DFT results

Calculations on AlInPSb (space group Pmm2) with PBE yield a lowest optical phonon at the zone centre (negative if imaginary) of 65.25 cm⁻¹.
Calculations on antimony telluride (Sb2Te3) (space group R-3m) (ε_biax = +1% in the (0001) plane) with PET-OMat-S+D3(BJ) (machine-learned potential) yield a lowest optical phonon at the zone centre (negative if imaginary) of 50.27 cm⁻¹.
With PBEsol, we obtain for ScIn2AlO6 (space group R3) a lowest optical phonon at the zone centre (negative if imaginary) of 156.6 cm⁻¹.
With PET-OMAD-S (machine-learned potential), we obtain for cubic CaTiO3 (space group Pm-3m) a lowest optical phonon at the zone centre (negative if imaginary) of -131.0 cm⁻¹.
With revPBE, we obtain for TaHfC2 (space group P4/mmm) a lowest optical phonon at the zone centre (negative if imaginary) of 153.7 cm⁻¹.
With PBE, we obtain for PtCu (space group P4/mmm) (at 9 GPa) a lowest optical phonon at the zone centre (negative if imaginary) of 162.7 cm⁻¹.
Calculations on MoVTiN3 (space group P3m1) with PET-OMat-S (machine-learned potential) yield a lowest optical phonon at the zone centre (negative if imaginary) of 116.7 cm⁻¹.
With PBE, we obtain for ZnCaGeSe3 (space group P-6) a lowest optical phonon at the zone centre (negative if imaginary) of -130.3 cm⁻¹.
Calculations on AlInNSb (space group P3m1) (+2% [0001] uniaxial strain, lateral dimensions fixed) with PET-OMat-S (machine-learned potential) yield a lowest optical phonon at the zone centre (negative if imaginary) of 57.12 cm⁻¹.
Calculations on K2PdC2 (space group P-3m1) with PET-MAD-S 1.6 (machine-learned potential) yield a lowest optical phonon at the zone centre (negative if imaginary) of 66.07 cm⁻¹.
With PBE, we obtain for rhombohedral antimony (space group R-3m) (ε_biax = +1.2% in the (0001) plane) a lowest optical phonon at the zone centre (negative if imaginary) of 95.87 cm⁻¹.
With r2SCAN+rVV10, we obtain for Cu2InGaO4 (space group P-3m1) (+2.4% biaxial strain in the (10-10) plane) a lowest optical phonon at the zone centre (negative if imaginary) of 50.33 cm⁻¹.